| crystal | system | method | remark | result |
|---|---|---|---|---|
| interstitial oxygen near the interface between amorphous Al₂O₃ and the underlying amorphous InGaZnO₄ | 0.8 Å into the amorphous InGaZnO4 from interface 1, bonded to 1 O at charge +2, bonded to 1 Al + 1 Ga + 1 Zn at charge -2 | HSE06 | one site in one model; the defect moves or rebonds away from this site; this method missed its lab check | isotropic 17O hyperfine splitting constant of the atom bearing the most spin density, in the -1 charge state -37.3 MHz |
| oxygen vacancy with 2 adjacent Hf replaced by 2 La near the interface between amorphous HfO₂ and amorphous In₃GaZn₂O₈ | a-HfO₂ side of interface 1, d = 0.1 Å | HSE06 | one site in one model; this method missed its lab check | isotropic 17O hyperfine splitting constant of the atom bearing the most spin density, in the +1 charge state -72.5 MHz |
| missing O atom with N added, near the boundary of amorphous SiO₂ on amorphous InGaZnO₄ | a-InGaZnO₄ side of interface 1, d = 0.8 Å | HSE06 | one site in one model; this method missed its lab check | isotropic 17O hyperfine splitting constant of the atom bearing the most spin density, in the +3 charge state -36.1 MHz |